HSE06 ΔSCF on r2SCAN+rVV10 geometries gives a Mg atom (bonded to 2 C, and to 3 O of the surface) of intact adsorbed Mg(EtCp)2 on surface-hydroxylated (0001) α-Al2O3 (areal density of bridging OH = 15.3 nm⁻²) (coverage 0.73 per nm²) (remark: not checked against measurements; partly dissociated, with a bond stretched by over 18%) a core-level Mg 2p3/2 binding-energy shift (relative to Mg bonded to 10 C in gaseous Mg(EtCp)2) of -2.47 eV.